Simulation summary

Q: What does r2SCAN meta-GGA give for Bi₂PaMoO₈ (Cmmm, orthorhombic)?
A: The net spin moment is 0.0 μB/atom.

Task: estimate the r²SCAN+rVV10 result for Ag₅NpCl₁₂ (P1̄, triclinic).
Answer: net spin moment 0.0 μB/atom

Task: estimate the r²SCAN+U result for AcCoPaO5 (C2/c).
Answer: net spin moment 0.0 μB/atom

Task: estimate the r2SCAN meta-GGA result for CrMn2ZnN (P4/mmm).
Answer: net spin moment 0.0 μB/atom

Task: estimate the r²SCAN+U result for CoMnFeO₄ (P4₁22, tetragonal).
Answer: net spin moment 0.9 μB/atom

Task: estimate the r²SCAN+U result for Ba2LaWO6 (P21/c).
Answer: net spin moment 0.1 μB/atom

Q: What does r2SCAN meta-GGA give for ZrCo₆Zn₆ (Immm, orthorhombic)?
A: The net spin moment is 0.7 μB/atom.

Task: estimate the r²SCAN+U result for Mg₁₄ZnCrO₁₆ (Pmmm, orthorhombic).
Answer: net spin moment 0.1 μB/atom